Computed values

r²SCAN run on orthorhombic Li-Zn-Ga compound Li6ZnGa2 (space group Cmcm, orthorhombic) finished: net moment = 0.00 μB per atom
r2SCAN+rVV10 run on rhombohedral ordered Cd0.4Zn0.6S (space group R3m, rhombohedral) finished: net moment = 0.00 μB per atom